{"compound": "MnNi2Al3 (110)", "space_group": "P4/mmm, #123", "system": "slab thickness = 4.0 Å", "method": "HSE06", "magnetization M [μB/atom]": 0.62}